Simulation summary

When the gas-phase dissociative electron attachment e⁻ + AlF3(CO) → AlF2(CO) + F⁻ is calculated with ωB97M-V//ωB97X-D3(BJ) (remark: not checked against measurements), the thermodynamic threshold energy at 0 K is 3.56 eV.
When ion-pair production in the gas phase (e + Nb(SH)3 → Nb(SH)2⁺ + SH⁻ + e) is calculated with PBE0-D3(BJ)//ωB97X-D3(BJ) (remark: not checked against measurements; the neutral has a lower form), the thermodynamic threshold energy at 0 K is 8.64 eV.